First-principles data

Task: estimate the r2SCAN result for Sc2CoRh (P4/mmm).
Answer: magnetization M 0.1 Bohr magnetons per atom

Q: What does r2SCAN give for MgTa4Se8 (C2/m)?
A: The magnetization M is 0.0 Bohr magnetons per atom.

Q: What does r2SCAN give for CuCoTi6 (I4/mmm)?
A: The magnetization M is 0.0 Bohr magnetons per atom.

Q: What does r2SCAN give for ZnMn2N (C2/m)?
A: The magnetization M is 0.0 Bohr magnetons per atom.

Q: What does r2SCAN give for PuAgLiO4 (Imma)?
A: The magnetization M is 0.0 Bohr magnetons per atom.

Task: estimate the r2SCAN result for SnGdO (P4/nmm).
Answer: magnetization M 0.0 Bohr magnetons per atom

Q: What does r2SCAN give for RuSr2LiN4 (P21/m)?
A: The magnetization M is 0.0 Bohr magnetons per atom.

Task: estimate the r2SCAN+U result for BaCo2As2O8 (R-3).
Answer: magnetization M 0.5 Bohr magnetons per atom

Task: estimate the r2SCAN result for RhMgCa2Ba (P4/mmm).
Answer: magnetization M 0.1 Bohr magnetons per atom

Task: estimate the r2SCAN result for HfPdF6 (R-3).
Answer: magnetization M 0.0 Bohr magnetons per atom

Q: What does r2SCAN+rVV10 give for AgTl3K3Br8 (C2/m)?
A: The magnetization M is 0.0 Bohr magnetons per atom.

Q: What does r2SCAN+rVV10 give for EuKS2 (R-3m)?
A: The magnetization M is 1.5 Bohr magnetons per atom.

Task: estimate the r2SCAN result for YMn2Ga2C (P4/mmm).
Answer: magnetization M 0.0 Bohr magnetons per atom

Q: What does r2SCAN give for GaIrFe2 (P4/mmm)?
A: The magnetization M is 1.5 Bohr magnetons per atom.

Task: estimate the r2SCAN+U+rVV10 result for PdMn2CsBr8 (P-1).
Answer: magnetization M 0.0 Bohr magnetons per atom

Q: What does r2SCAN+U give for USrCsBr6 (P-31c)?
A: The magnetization M is 0.3 Bohr magnetons per atom.